DFT results

Crystal; Symmetry; Theory; Remark; Result
CrVTe4; Pnma, no. 62; r2SCAN+rVV10; the magnetic order is undecided; "site magnetic moment (max.) 3.15 μ_B; volume magnetization μ0M 0.00 T; abs(P(EF)) 0.00 %; FM stabilisation energy against the most favourable competing order -3 meV per magnetic atom"
BaMgMoO5; P212121, no. 19; r²SCAN; -; "mass per unit volume 4.60 g/cm^3; signed distance to the hull of all other phases (positive above) 87 meV/atom; cohesive energy Ec 5.67 eV atom⁻¹"